First-principles data

Q: What does r2SCAN on PBEsol geometries give for Cr replacing W at a ⟨100⟩ dislocation of edge character in W in Im-3m, No. 229 (Burgers vector b = ⟨100⟩, ξ = ⟨011⟩, glide on (011), linear defect density of 1 per 8.9 Å) (remark: this method missed its lab check)?
A: The dislocation binding energy Eb (Eb > 0 means attraction) is 1.40 eV.

Task: estimate the dielectric-dependent r2SCAN hybrid on r2SCAN geometries result for interstitial N at the C core of the basal 90° Shockley partial in SiC in P63mc (4H polytype, Burgers vector 1/3⟨1-100⟩, line along ⟨11-20⟩, glide plane (0001), core structure: glide set, with the double-period reconstruction, one defect per 12.3 Å of line) (remark: the same calculation in r2SCAN missed its lab check in Si).
Answer: defect–dislocation binding energy for q = 0, positive for attraction 4.26 eV

Q: What does HSE06 on r2SCAN geometries give for Si on Sb's site at the Al core of the 30° Shockley partial in AlSb in F-43m (Burgers vector 1/6⟨112⟩, line along ⟨110⟩, glide plane (111), core structure: glide set, with its core atoms paired along the line, one defect per 17.5 Å of line) (remark: the same calculation in r2SCAN missed its lab check in Si; includes the potential of a charged line, which depends on the cell)?
A: The binding energy to the dislocation (positive = attractive) at a Fermi level 0.28 eV above the VBM is 0.55 eV and the binding energy to the dislocation (positive = attractive) at a Fermi level 1.35 eV above the VBM is -0.06 eV.

Task: estimate the HSE06 on r2SCAN geometries result for O on As's site at the As core of the 90° Shockley partial in BAs in F-43m (Burgers vector 1/6⟨112⟩, line along ⟨110⟩, glide plane (111), core structure: glide set, with the double-period reconstruction, one defect per 13.5 Å of line) (remark: the same calculation in r2SCAN missed its lab check in Si; includes the potential of a charged line, which depends on the cell; an electronic state is unsure).
Answer: Eb to the dislocation, attraction positive, EF − E_VBM = 46% of Eg, q = -1 at the core and 0 in the bulk 3.62 eV and defect–dislocation binding energy for q = -1, positive for attraction 3.76 eV

Q: What does HSE06 on r2SCAN geometries give for Zn interstitial at the As core of the vacancy-type Frank partial in GaAs in F-43m, No. 216 (b = 1/3⟨111⟩, line direction ⟨110⟩, stacking fault on (111), lowest-energy core structure found, one defect per 16.0 Å of dislocation line) (remark: the same calculation in r2SCAN missed its lab check in Si)?
A: The binding energy to the dislocation (positive = attractive) at a Fermi level 0.26 eV above the VBM is 1.89 eV and the binding energy to the dislocation (positive = attractive) at a Fermi level 1.22 eV above the VBM is 2.85 eV.

Q: What does GGA-PBEsol give for Cr_Zr at the prismatic ⟨a⟩ edge dislocation in Zr in P63/mmc, No. 194 (b = 1/3⟨11-20⟩, line direction [0001], slip plane (1-100), one defect per 10.2 Å of dislocation line) (remark: the same calculation in r2SCAN missed its lab check in other metals)?
A: The dislocation binding energy Eb (Eb > 0 means attraction) is 0.65 eV.

Q: What does r²SCAN give for interstitial O at the perfect screw dislocation in Ge in Fd-3m, No. 227 (Burgers vector 1/2⟨110⟩, line along ⟨110⟩, core structure: glide set, reconstructed with a double period, one defect per 16.1 Å of line) (remark: this method missed its lab check in Si)?
A: The binding energy to the dislocation (positive = attractive) at a Fermi level 0.05 eV above the VBM is 1.28 eV and the binding energy to the dislocation (positive = attractive) at a Fermi level 0.15 eV above the VBM is 1.28 eV.

Q: What does dielectric-dependent r2SCAN hybrid on r2SCAN geometries give for Ni substituting for In at the In core of a 90° Shockley partial in InP in F-43m, No. 216 (Burgers vector 1/6⟨112⟩, line along ⟨110⟩, glide plane (111), core structure: glide set, with the double-period reconstruction, one defect per 16.7 Å of line) (remark: the same calculation in r2SCAN missed its lab check in Si; includes the potential of a charged line, which depends on the cell)?
A: The Eb to the dislocation, attraction positive, EF − E_VBM = 64% of Eg, q = +2 at the core and -1 in the bulk is 0.38 eV.

Task: estimate the HSE06 on r2SCAN geometries result for F on an interstitial site at the Shockley partial with a 90° angle between Burgers vector and dislocation line in Si in Fd-3m, No. 227 (Burgers vector 1/6⟨112⟩, line along ⟨110⟩, glide plane (111), core structure: glide set, with the single-period reconstruction, one defect per 15.4 Å of line) (remark: the same calculation in r2SCAN missed its lab check; the clean core has a lower form, which was corrected for).
Answer: defect–dislocation binding energy for q = +1, positive for attraction 0.80 eV and defect–dislocation binding energy for q = -1, positive for attraction 0.96 eV

Q: What does RPBE on PBEsol geometries give for Cr_Ta at the 1/2⟨111⟩ screw dislocation in Ta in Im-3m, No. 229 (dislocation with b = 1/2⟨111⟩ lying along ⟨111⟩, defect–image distance 8.5 Å along the line) (remark: the same calculation in r2SCAN missed its lab check)?
A: The dislocation binding energy Eb (Eb > 0 means attraction) is 0.04 eV.

Q: What does HSE06 on r2SCAN geometries give for substitutional F on the N site at a pure-edge threading dislocation (b = a) in GaN in P63mc, No. 186 (Burgers vector 1/3⟨11-20⟩, line along [0001], glide plane (1-100), core structure: 8 ring, one defect per 10.4 Å of line) (remark: the same calculation in r2SCAN missed its lab check in Si; the clean core has a lower form, which was corrected for; the core shifts or is rebuilt, so it depends on the defects' spacing)?
A: The binding energy to the dislocation (positive = attractive) at a Fermi level 0.65 eV above the VBM is 1.94 eV and the binding energy to the dislocation (positive = attractive) at a Fermi level 2.84 eV above the VBM is 5.75 eV.

Q: What does r²SCAN give for interstitial Ni at the Ga core of the Lomer edge dislocation in GaP in F-43m (Burgers vector 1/2⟨110⟩, line along ⟨110⟩, glide plane (001), core structure: 5/7 ring, one defect per 15.4 Å of line) (remark: this method missed its lab check in Si; the crystal between the cell's cores is strongly sheared)?
A: The defect–dislocation binding energy for q = 0, positive for attraction is 0.70 eV.

Q: What does HSE06 on r2SCAN geometries give for H_i at the threading screw dislocation (b = c) in ZnO in P63mc, No. 186 (b = [0001], line direction [0001], lowest-energy core found, one defect every 10.4 Å along the line) (remark: the same calculation in r2SCAN missed its lab check in Si)?
A: The binding energy to the dislocation (positive = attractive) at a Fermi level 0.39 eV above the VBM is 1.63 eV and the binding energy to the dislocation (positive = attractive) at a Fermi level 2.42 eV above the VBM is 1.63 eV.

Q: What does r²SCAN give for manganese on the aluminum sublattice at the Al core of an undissociated 60° perfect dislocation in AlAs in F-43m, No. 216 (Burgers vector 1/2⟨110⟩, line along ⟨110⟩, glide plane (111), core structure: glide set, with a 5/7 ring and a single period, one defect per 16.1 Å of line) (remark: this method missed its lab check in Si; includes the potential of a charged line, which depends on the cell)?
A: The defect–dislocation binding energy for q = -1, positive for attraction is 0.60 eV.

Task: estimate the r²SCAN result for substitutional P on the N site at a pure-screw threading dislocation (b = c) in AlN in P63mc, No. 186 (b = [0001], line direction [0001], lowest-energy core found, one defect every 10.0 Å along the line) (remark: this method missed its lab check in Si; the core shifts or is rebuilt, so it depends on the defects' spacing).
Answer: binding energy to the dislocation (positive = attractive) at a Fermi level 1.18 eV above the VBM 6.07 eV and binding energy to the dislocation (positive = attractive) at a Fermi level 3.33 eV above the VBM 4.43 eV

Task: estimate the HSE06 on r2SCAN geometries result for Zn-site Na at a perfect (undissociated) screw dislocation in ZnTe in F-43m, No. 216 (b = 1/2⟨110⟩, ξ ∥ ⟨110⟩, lowest-energy core among those found, 17.3 Å of line per defect) (remark: the same calculation in r2SCAN missed its lab check in Si).
Answer: binding energy to the dislocation (positive = attractive) at a Fermi level 0.13 eV above the VBM 1.73 eV and binding energy to the dislocation (positive = attractive) at a Fermi level 1.84 eV above the VBM 0.87 eV

Q: What does GGA-PBEsol give for W on Ti's site at the prismatic ⟨a⟩ edge dislocation in Ti in P63/mmc (Burgers vector 1/3⟨11-20⟩, line along [0001], glide plane (1-100), one defect per 9.2 Å of line) (remark: the same calculation in r2SCAN missed its lab check in other metals)?
A: The dislocation binding energy Eb (Eb > 0 means attraction) is 0.72 eV.

Q: What does HSE06 on r2SCAN geometries give for Ga on P's site at the P core of the 30° Shockley partial in BP in F-43m (Burgers vector 1/6⟨112⟩, line along ⟨110⟩, glide plane (111), core structure: glide set, with its core atoms paired along the line, one defect per 12.8 Å of line) (remark: the same calculation in r2SCAN missed its lab check in Si; includes the potential of a charged line, which depends on the cell)?
A: The binding energy to the dislocation (positive = attractive) at a Fermi level 0.16 eV above the VBM is 1.03 eV and the binding energy to the dislocation (positive = attractive) at a Fermi level 1.68 eV above the VBM is 1.97 eV.

Q: What does RPBE on PBEsol geometries give for substitutional Nb (Pt site) at the 1/2⟨110⟩ dislocation of 60° character in Pt in Fm-3m, No. 225 (b = 1/2⟨110⟩, line direction ⟨110⟩, slip plane (111), defect spacing of 8.3 Å along the line) (remark: the same calculation in r2SCAN missed its lab check in other metals)?
A: The dislocation binding energy Eb (Eb > 0 means attraction) is 0.07 eV.